Calculated properties

Au6ZnAl (P-6m2) / r2SCAN meta-GGA / mean Bader effective charge Q_B of Au -0.41 e / mean Bader effective charge Q_B of Zn 0.72 e / mean Bader effective charge Q_B of Al 1.73 e
Tl3Mn2Br3Cl4 (Immm) / r²SCAN+U+rVV10 / energy above hull (E_hull) 49 meV/atom / theoretical density 5.36 g/cm³ / ΔE_f with SOC -1.206 eV per atom
Ti8Zn (I4/mmm) / r2SCAN meta-GGA / worst-axis resistivity scaling figure of merit ρ_0 × λ 26.9 ×10⁻¹⁶ Ω m²
WNi3Rh (P21/m) / r2SCAN meta-GGA / B_0 268 GPa